First-principles data

Formula, Space group, Method, Density of states within about 0.2 eV of the Fermi level [states/eV per atom]
tetragonal BaSnZrNbO6, "P4mm, tetragonal", DFT (r2SCAN), 0.297